Calculated properties

compound & system & theory & remark & ΔE_ads (negative for stable adsorption) [eV] \\
\hline
IrCp(CO)2 adsorbed on Ir(211) precovered with 7.7 CO per nm² & surface cell area 1.82 nm² & RPBE//rev-vdW-DF2 & the same calculation in rev-vdW-DF2 missed its lab check on clean surfaces; an adsorbate's ring lies on the surface, and has nearly left its metal; an adsorbed state may be short-lived & 0.72 \\